Computed values

When a (1 0 0)-oriented Al1 In1 Zr2 surface (I-4m2) (6.2 Å thin film) is calculated with HSE12s, the electronic DOS in a window of about ±0.2 eV centered on the Fermi energy is 0.879 states/eV per atom.

We ran vdW-DF-cx on Sr19YAg8Zn4 (Cm) and found that its electronic DOS in a window of about ±0.4 eV centered on the Fermi energy is 0.851 states/eV per atom.

When a (11-20)-oriented Mg2 Se2 Te3 Zn3 surface (R3m) (6.4 Å thin film) is calculated with PBEsol, the specific surface energy is 0.37 J/m2.

When As1 Ba1 O6 V1 (P312) is calculated with HSE06, the calculated lowest direct bandgap is 2.968 eV and the hole effective mass m_h* harmonically averaged over directions is 2.066 m_e.

We ran r2SCAN on a Ge substitutional on P (site 1 of 2) in Al2 P4 Sr3 (C2/c) (1-in-16 replacement) and found that its unit cell dimension a is 13.26 Å, its b-axis length is 10.22 Å, its c-axis lattice parameter is 6.681 Å, its average nearest-neighbor distance at the 2-coordinate dopant site is 2.534 Å and its volumetric strain based on volume per atom is 0.859 %.

We ran rVV10 on a Sb substitutional on Hf in 1T-HfSe2 (P-3m1) (1-in-9 replacement) and found that its substitutional energy is 3.77 eV.

When Ta2BP (P63/mmc) is calculated with r2SCAN, the enthalpy of formation is -0.93 eV/atom.

We ran HISS on the (010) surface of Ga4AlAsSb4 (Cm) (6.4 Å film) and found that its valence band maximum below the vacuum level is 5.33 eV.

We ran PBEsol on a Zn substitutional on Al in Al2 C1 S1 (P-4m2) (1-in-16 replacement) (remark: doubtful) and found that its substitutional energy is 2.40 eV.

We ran HSE06+D3(BJ) on a sheet of SnGeSb4Te8 (Pm) (1 layer) and found that its calculated lowest direct bandgap is 0.564 eV.

When a Mg substitutional on Sc (next to 6 Ga, 2 Mn and 6 Sc) in Ga5 Mn1 Sc6 (Immm) (1-in-12 replacement) is calculated with SG4, the electronic DOS in a window of about ±0.4 eV centered on the Fermi energy is 0.462 states/eV per atom.

We ran HSEsol on a (10-10)-oriented Cr3 Ge2 V3 surface (R32) (3.8 Å thin film) and found that its work function φ is 4.34 eV.

We ran r2SCAN+rVV10 on Co1 Pd2 Sc4 Zn1 (R-3m) and found that its average volume per atom is 17.1 Å^3/atom.

When Hf2 In1 Ni4 Zn1 (P-3m1) is calculated with MACE-MPA-0 (machine-learned potential), the bulk modulus K is 146 GPa.

When neutral interstitial O in F6 Fe1 Mg1 Sn1 (C2) (27-site supercell) is calculated with r2SCAN+rVV10, the total spin magnetic moment of the cell is 14 μB and the highest spin magnetic moment among all atomic sites is 4.011 μB.

When a (0 1 0)-oriented Cd1 Mg2 Te3 surface (Cc) (20.5 Å thin film) is calculated with r2SCAN, the valence band maximum below the vacuum level is 5.98 eV.

When a (0 0 1)-oriented Cs1 S2 V1 surface (C2/c) (10.3 Å thin film) is calculated with HSE06, the total magnetic moment per atom is 0.38 μ_B/atom.

When Ca1 Li5 Sn1 Zn5 (Cm) is calculated with r2SCAN, the electronic DOS in a window of about ±0.4 eV centered on the Fermi energy is 0.339 states/eV per atom, the G_VRH is 16.13 GPa, the VRH-averaged elastic modulus E is 41.75 GPa, the ω_max(Γ) of the simulation cell is 388.9 cm-1, the Poisson's ratio (Voigt–Reuss–Hill average) is 0.294 and the longitudinal acoustic velocity (polycrystalline average) is 3.669 km s⁻¹.

We ran HISS on a (1 0 0)-oriented Fe2 Sn1 U2 surface (P4/mbm) (10.8 Å thin film) (remark: doubtful: it includes the strain energy of another functional's geometry) and found that its specific surface energy is 1.65 J/m2.

We ran r2SCAN+SOC on a Sb substitutional on Mo in A15 Mo3Ge (Pm-3n) (1-in-24 replacement) (remark: doubtful: it includes the strain energy of another functional's geometry) and found that its substitutional energy is 3.27 eV.

We ran PBEsol on Sc4HfAl2 (R-3m) and found that its enthalpy of formation is -0.22 eV/atom.

We ran r2SCAN on the (101) surface of CaWO4 (I41/a) (4.7 Å film) and found that its specific surface energy is 0.59 J/m2.

We ran PBEsol on the (110) surface of WMn2Al (Fm-3m) (6.2 Å film) and found that its specific surface energy is 2.93 J/m2.

When HfZrBiSb (P-3m1) is calculated with r2SCAN, the average volume per atom is 25.4 Å^3/atom.

When a neutral Te vacancy (site 3 of 4) in Mo3VSe4Te4 (P1) (24-atom cell) is calculated with PBEsol+DMFT, the largest lasting magnetic moment of any d shell in the paramagnetic regime is 0.454 μB and the largest instantaneous d-shell magnetic moment is 1.894 μB.

When a (1 1 0)-oriented Al5 Co4 Pd1 surface (P4/mmm) (6.0 Å thin film) is calculated with r2SCAN, the electronic DOS in a window of about ±0.2 eV centered on the Fermi energy is 0.455 states/eV per atom, the spin polarisation near the Fermi level is -7.82 % and the highest spin magnetic moment among all atomic sites is 1.109 μB.

When CoPtIr2Ge2Si6 (Pm) is calculated with r2SCAN+rVV10, the average volume per atom is 15.1 Å^3/atom.

We ran r2SCAN+SOC on a neutral Au vacancy (site 2 of 3) in Hf3Au5 (P4/mmm) (32-atom cell) and found that its electronic DOS in a window of about ±0.4 eV centered on the Fermi energy is 0.491 states/eV per atom.

We ran HSE06 on Be substituting for Al (site 2 of 2) in D022 VAl3 (I4/mmm) (1 in 27) and found that its substitutional energy is 0.71 eV.

We ran PBEsol on CsCl-type YbIn and found that its unit cell dimension a is 3.728 Å, its mass per unit volume is 9.227 g/cm3, its avg. NN distance r_NN is 3.228 Å and its mean Yb–neighbor distance (8 nearest neighbors) is 3.228 Å. Measurements on YbIn (Pm-3m) find a = 3.814 Å (CsCl type, 298 K).

When the (101) surface of Ba4CaF10 (I4/m) (10.2 Å film) is calculated with HISS+SOC (remark: doubtful: it includes the strain energy of another functional's geometry), the specific surface energy is 0.53 J/m2.

When the (100) surface of SrMgZnGe2 (I-4m2) (8.8 Å film) is calculated with r2SCAN+SOC, the specific surface energy is 0.89 J/m2.